{"compound": "CuAlSSe", "space_group": "R3m", "method": "PET-MAD-S 1.6 (machine-learned potential)", "formation energy [eV/atom]": -0.8}